We ran DFT (PBEsol) on Pt$_{\mathrm{Ni}}^{0}$ (site 2 of 2) in hexagonal platinum nickel germanide PtNi$_{6}$Ge (P$\bar{6}$m2) (24-atom cell, from the pure elements) and found that its ΔE$_{f}$ is 0.2 eV.

When LiCaUF8 (I-4) is calculated with PBEsol+U+D3(BJ)-ATM (remark: doubtful), the calculated maximum gap around the Fermi energy is 3.139 eV.

We ran WC on tetragonal Ta-Au-Al compound Ta$_{2}$AuAl (P4/mmm) and found that its calculated energy gap is 0.0 eV.

When Al$_{\mathrm{Co}}$ in full-Heusler Co$_{2}$FeSi (1 in 16) is calculated with PBEsol+SOC, the DOS within ~0.4 eV of E$_{F}$ is 1.096 states/eV per atom, the total spin moment per cell is 39.65 μB, the largest local spin magnetic moment μ$_{spin}$ is 2.667 μB and the largest absolute orbital contribution to an atom's magnetic moment is 0.066 μB.

We ran DFT (PBEsol) on hexagonal Sc$_{2}$PAs (P6$_{3}$/mmc) and found that its DOS within ~0.2 eV of E$_{F}$ is 0.176 states/eV per atom.

When orthorhombic Ru-Cu-Al compound Ru$_{2}$CuAl$_{3}$ (0 1 0) (Cmmm) (6.2 Å film) is calculated with DFT-LDA (remark: doubtful: it includes the strain energy of another functional's geometry), the surface formation energy is 2.3 J/m².

We ran r²SCAN+rVV10 on Te$_{\mathrm{I}}$ in orthorhombic AgHgSI (P2$_{1}$2$_{1}$2$_{1}$) (1 in 8) and found that its calculated maximum gap around the Fermi energy is 1.327 eV and its calculated gap between the highest occupied and lowest unoccupied levels is 0.000 eV.

We ran HISS on hexagonal Y-Pt-Cu compound Y$_{2}$Pt$_{3}$Cu (10$\bar{1}$0) (P6$_{3}$/mmc) (14.1 Å film) and found that its calculated energy gap is 0.0 eV.

When Nb$_{\mathrm{Ta}}^{0}$ in orthorhombic titanium tantalum niobium carbide Ti$_{2}$TaNbC$_{4}$ (Pmmm) (32-atom cell, from the pure elements) is calculated with OFR2 (remark: doubtful: it includes the strain energy of another functional's geometry), the ΔE$_{f}$ is 0.2 eV.

We ran DFT-LDA on rhombohedral cobalt zinc silicide Co$_{4}$ZnSi$_{3}$ (R3) and found that its DOS within ~0.4 eV of E$_{F}$ is 0.817 states/eV per atom, its electron spin polarization in an energy window around E$_{F}$ is -1.15 % and its largest local spin magnetic moment μ$_{spin}$ is 0.024 μB.

When B3P2As (P3m1) is calculated with hybrid DFT (HSE06), the calculated minimum direct energy gap is 3.530 eV.

We ran r²SCAN+rVV10 on tetragonal magnesium platinum palladium boride Mg$_{2}$Pt$_{4}$Pd$_{2}$B (I4/mmm) and found that its V/N is 14 Å³/atom.

We ran PBEsol+DMFT on a neutral Ga vacancy (site 2 of 2) in VFe4Ga3 (I4/mmm) (32-atom cell) and found that its largest local d moment surviving at long times in the paramagnet is 0.912 μB and its maximum instantaneous local moment of a d shell is 1.949 μB.

We ran DFT (PBEsol) on Zr$_{\mathrm{Np}}$ in cubic neptunium hydride NpH$_{2}$ (Fm$\bar{3}$m) (1 in 8) (remark: not the ground state) and found that its DOS within ~0.4 eV of E$_{F}$ is 1.291 states/eV per atom, its electron spin polarization in an energy window around E$_{F}$ is 75.94 %, its total spin moment per cell is 26.88 μB and its largest local spin magnetic moment μ$_{spin}$ is 2.906 μB.

When rhombohedral magnesium nickel phosphide MgNi$_{4}$P$_{2}$ (11$\bar{2}$0) (R$\bar{3}$m) (3.8 Å film) is calculated with DFT-LDA, the DOS within ~0.2 eV of E$_{F}$ is 0.584 states/eV per atom.

When orthorhombic Hf-Ru-Co-Al compound HfRuCoAl (Imm2) is calculated with r²SCAN+rVV10 (remark: doubtful: the gap is so narrow that the bands may be crossed or inverted), the calculated energy gap is 0.0 eV.